First-principles data

* substitutional phosphorus on the sulfur sublattice of an unsupported 2H-WS2 monolayer at 2% tensile biaxial strain: r2SCAN+rVV10 (remark: not checked against measurements) formation energy when neutral (from black P and α-S) 1.95 eV